First-principles data

Ag2InO4 (I41/a, tetragonal) by SG4 → density of states within about 0.4 eV of the Fermi level 0.467 states/eV per atom
B2AsP (P-4m2, tetragonal) by PET-OMAD-S (machine-learned potential) → transverse speed of sound in a polycrystal 5.314 km/s, elastic Debye temperature 749.6 K